{"formula": "hexagonal MoS2(0001) covered by tetragonal SrZnF4(001), fit 2", "xc": "r²SCAN+rVV10 with HSE06 band edges", "valence-band offset (SrZnF4 minus MoS2) [eV]": -4.10, "conduction-band offset (SrZnF4 minus MoS2) [eV]": 2.11}
{"formula": "trigonal Ag2F(10-10) grown on trigonal Si3N4(10-10)", "xc": "r²SCAN+rVV10", "shortest nearest-neighbour distance across the interface [Å]": 1.61, "interface dipole barrier [eV]": -0.0793}
{"formula": "ThO2(111) with a V(110) overlayer", "xc": "r²SCAN+rVV10 with HSE06 band edges", "barrier height ΦBn [eV]": 1.67}
{"formula": "bilayer with MoS2 on top of SiH", "xc": "r²SCAN+rVV10 with HSE06 band edges", "conduction-band offset (MoS2 minus SiH) [eV]": -1.53}
{"formula": "β-Al0.5In0.25Ga1.25O3/β-(Al0.75In0.25)2O3 heterojunction, strained to β-Ga2O3 (010)", "xc": "a dielectric-dependent hybrid with spin–orbit coupling", "remark": "this method failed a lab check: barrier for holes", "valence-band offset (β-Al0.5In0.25Ga1.25O3 minus β-(Al0.75In0.25)2O3) [eV]": 0.334}
{"formula": "tetragonal YVO4(100) covered by tetragonal AgAlTe2(101)", "xc": "r²SCAN+rVV10 with HSE06 band edges", "valence-band offset (AgAlTe2 minus YVO4) [eV]": 3.63, "conduction-band offset (AgAlTe2 minus YVO4) [eV]": 1.14}
{"formula": "trigonal Li2CeN2(0001) covered by monoclinic V2O5(001)", "xc": "r²SCAN+rVV10 with HSE06 band edges", "valence-band offset (V2O5 minus Li2CeN2) [eV]": -1.91, "conduction-band offset (V2O5 minus Li2CeN2) [eV]": -1.76}
{"formula": "cubic AuZn(110) grown on cubic CaO(100)", "xc": "r²SCAN+rVV10", "shortest nearest-neighbour distance across the interface [Å]": 2.01, "interface dipole barrier [eV]": 2.23}
{"formula": "rhombohedral KLaO2(0001) grown on hexagonal InN(0001)A", "xc": "r²SCAN+rVV10", "interface separation energy [J m-2]": 0.524, "shortest nearest-neighbour distance across the interface [Å]": 2.88, "interface dipole barrier [eV]": -2.94}
{"formula": "Pm-3m SrHg(110) on P4/nmm BaHfN2(001)", "xc": "r²SCAN+rVV10", "remark": "this method failed a lab check: work of separation", "interface separation energy [J m-2]": 0.580}
{"formula": "rhombohedral RbDyS2(0001) covered by trigonal SrMg2Bi2(0001)", "xc": "r²SCAN+rVV10 with HSE06 band edges", "remark": "4f levels left out", "valence-band offset (SrMg2Bi2 minus RbDyS2) [eV]": -0.298, "conduction-band offset (SrMg2Bi2 minus RbDyS2) [eV]": -2.87}
{"formula": "Pm-3m LaZn(100) on P212121 Ag2SiO3(001)", "xc": "r²SCAN+rVV10 with HSE06 band edges", "remark": "this method failed a lab check: a barrier's change between two metals on one substrate", "barrier height ΦBn [eV]": 0.0174, "barrier height ΦBp [eV]": 2.00}